Crystal	System	Theory	Result
the transition state in the aqueous cleavage of the Ge-O bond of Ge(OH)3-OSiH3 (a cluster model of SiGe's oxide) by water	no further explicit waters, etchant at 1 mol/L, direct path with no adduct; at this point: Ge-O forms, Ge-O breaks and H transfer	ωB97M-V/SMD//B3LYP-D4	Ge-O Wiberg bond order (bond to the leaving group) 0.35; intrinsic atomic orbital charge on the central Ge 1.76 e; intrinsic atomic orbital charge on the leaving O -0.95 e; Ge-O Wiberg bond order (forming bond) 0.51
second transition state in the aqueous cleavage of the Ge-O bond of Ge(GeH3)2(OH)-OGeH3 (a cluster model of germanium's native oxide) by OH⁻	3 further explicit waters, etchant at 1 mol/L, associative path; at this point: Ge-O breaks	ωB97M-V/SMD//B3LYP-D4	Ge-O Wiberg bond order (bond to the leaving group) 0.08; intrinsic atomic orbital charge on the central Ge 0.92 e; intrinsic atomic orbital charge on the leaving O -0.99 e
first intermediate in the aqueous cleavage of the Ge-O bond of Ge(OGeH3)2(OH)-OGeH3 (a cluster model of GeO2) by water	3 further explicit waters, in pure water, associative path; at this point: adduct	ωB97M-V/SMD//B3LYP-D4	Ge-O Wiberg bond order (bond to the leaving group) 0.71; intrinsic atomic orbital charge on the central Ge 1.70 e; intrinsic atomic orbital charge on the leaving O -0.92 e
intermediate in the aqueous cleavage of the Ge-O bond of Ge(OH)3-OSiH3 (a cluster model of SiGe's oxide) by OH⁻	2 further explicit waters, etchant at 1 mol/L, associative path; at this point: adduct	ωB97M-V/SMD//B3LYP-D4	Ge-O Wiberg bond order (bond to the leaving group) 0.55; intrinsic atomic orbital charge on the central Ge 1.71 e; intrinsic atomic orbital charge on the leaving O -1.02 e